Compound  Case  Method  Remark  Result
elementary step Al(acac)(CH3)* → Al(acac)* + CH3* on a Ru(10-11) slab  acac: acetylacetonate  harmonic transition-state theory on r2SCAN+rVV10//rev-vdW-DF2  the same calculation in rev-vdW-DF2 missed its lab check on barriers  log10 of the forward rate constant in s⁻¹ (200 °C) 3.6; log10 of the forward rate constant in s⁻¹ (300 °C) 5.3; log10 of the forward rate constant in s⁻¹ (400 °C) 6.4; log10 of the backward rate constant in s⁻¹ (300 °C, per site at unit coverages) 4.8
the reaction (CH3)2NNH2* → N(CH3)2* + NH2* on Mo(110) precovered with 2.3 (Cp) per nm²  1.75 nm² cell  harmonic transition-state theory on r2SCAN+rVV10//rev-vdW-DF2  the same calculation in rev-vdW-DF2 missed its lab check on clean surfaces' barriers; may be too fast, as any rise to the separated fragments isn't counted  log10 of the forward rate constant in s⁻¹ (200 °C) 10.7; log10 of the forward rate constant in s⁻¹ (300 °C) 11.2; log10 of the forward rate constant in s⁻¹ (400 °C) 11.5
elementary step cyclo[CCH2CH2CHCHCH2CHCH]* → cyclo[CCH2CH2CHCCH2CHCH]* + H* on the Rh(100) surface  -  harmonic transition-state theory on optB88-vdW//rev-vdW-DF2  the same calculation in rev-vdW-DF2 missed its lab check on barriers  log10 of the forward rate constant in s⁻¹ (200 °C) 10.6; log10 of the forward rate constant in s⁻¹ (300 °C) 11.0; log10 of the forward rate constant in s⁻¹ (400 °C) 11.4; log10 of the backward rate constant in s⁻¹ (300 °C, per site at unit coverages) 8.1
the reaction Ir(CO)2* → Ir(CO)* + CO* on Ir(100)  -  harmonic transition-state theory on rev-vdW-DF2  this method missed its lab check on barriers; DFT didn't follow the whole path  log10 of the forward rate constant in s⁻¹ (200 °C) 11.7; log10 of the forward rate constant in s⁻¹ (300 °C) 11.9; log10 of the forward rate constant in s⁻¹ (400 °C) 11.9; log10 of the backward rate constant in s⁻¹ (300 °C, per site at unit coverages) 10.0